| formula | space group | system | functional | superconducting temperature by anisotropic Eliashberg theory in r2SCAN, with any correction for spin-orbit coupling [K] |
|---|---|---|---|---|
| rhombohedral Sc8N5 | R-3m, #166 | spin-orbit: if heavy | anisotropic Eliashberg theory in r²SCAN | 0.0 |
| Y2ZrPd3Al3 | Amm2 | - | anisotropic Eliashberg theory in r²SCAN | 2.1 |